| compound | space group | theory | reflectance (450 nm) [%] | reflectance (550 nm) [%] | reflectance (633 nm) [%] | reflectance (650 nm) [%] |
|---|---|---|---|---|---|---|
| Ir$_2$La$_3$Mg$_3$Pd | P-62m | DFT-r2SCAN | 53 | 52 | 54 | 54 |
| MgZn$_2$Zr$_2$ | Cmmm | DFT-r2SCAN | 53 | 57 | 60 | 60 |
| B$_2$Ce$_3$Ir$_2$N$_3$ | I4/mmm | DFT-r2SCAN | 39 | 37 | 38 | 37 |
| LaAg2Al10 | Fmmm | DFT-r2SCAN | 74 | 77 | 79 | 79 |
| Ir$_2$LaMg$_5$ | Immm | DFT-r2SCAN | 51 | 57 | 61 | 63 |
| AgAl$_2$Sc | P4/mmm | DFT-r2SCAN | 54 | 53 | 54 | 53 |
| B$_2$Pt$_2$Y | C2/c | DFT-r2SCAN | 38 | 44 | 47 | 47 |
| La3Cu9In2 | Immm | DFT-r2SCAN | 52 | 60 | 63 | 63 |
| Au$_6$BaCa$_2$ | Immm | DFT-r2SCAN | 48 | 51 | 50 | 48 |
| Cu$_5$Mg$_2$Ni | P4/mmm | DFT-r2SCAN | 55 | 71 | 75 | 76 |
| Ni$_2$Zr | Cmcm | DFT-r2SCAN | 60 | 58 | 61 | 62 |
| C$_3$Hf$_2$Sc$_2$ | C2/m | DFT-r2SCAN | 35 | 40 | 42 | 42 |
| La$_3$Mg$_5$ | Im-3m | DFT-r2SCAN | 60 | 59 | 59 | 59 |
| Hf$_{10}$Sn$_7$ | P-31m | DFT-r2SCAN | 45 | 46 | 49 | 49 |
| Co$_2$Sn$_5$ | C2/c | DFT-r2SCAN | 59 | 58 | 57 | 56 |
| In$_5$Pd$_6$Sc | Cmmm | DFT-r2SCAN | 49 | 52 | 53 | 54 |
| GaInSn$_2$Sr$_3$ | Imm2 | DFT-r2SCAN | 50 | 47 | 43 | 43 |
| SbTiV | Pmmn | DFT-r2SCAN | 53 | 51 | 53 | 54 |
| Ca4P | Pm-3m | r2SCAN+rVV10 | 37 | 33 | 32 | 34 |
| Ni$_3$Se$_4$Ta | P-43m | DFT-r2SCAN | 34 | 25 | 19 | 18 |
| YAu2Bi | Fm-3m | DFT-r2SCAN | 71 | 65 | 64 | 64 |
| Fe$_2$PtTa | I-4m2 | DFT-r2SCAN | 55 | 52 | 54 | 55 |
| Mg$_2$Si$_2$Sr | I4/mmm | DFT-r2SCAN | 46 | 51 | 47 | 47 |
| Cu$_2$Pd$_5$Zn$_2$ | Cm | DFT-r2SCAN | 55 | 61 | 64 | 65 |
| AgCo$_2$Se$_4$ | Fd-3m | DFT-r2SCAN | 42 | 44 | 45 | 44 |
| AgAl$_{12}$Ga$_6$ | R-3 | DFT-r2SCAN | 87 | 88 | 88 | 88 |
| LuB2C | Pbam | DFT-r2SCAN | 29 | 35 | 44 | 46 |
| ScZr2Rh5 | Pbam | DFT-r2SCAN | 50 | 52 | 55 | 55 |
| B$_2$LaOs$_2$ | Fddd | DFT-r2SCAN | 43 | 52 | 51 | 50 |
| Ag$_3$Al$_8$Ba$_3$ | Immm | DFT-r2SCAN | 59 | 54 | 55 | 54 |
| Hf3Rh2Cu | P4/mmm | DFT-r2SCAN | 32 | 50 | 59 | 61 |
| Ag$_3$Cu$_2$Y$_3$ | P-62m | DFT-r2SCAN | 48 | 48 | 54 | 54 |